First-principles data

With PBEsol, we obtain for Lu6In3PN2 (C2/m, No. 12) a lowest Γ-point phonon frequency excluding acoustic modes (imaginary reported as negative) of 62.10 1/cm.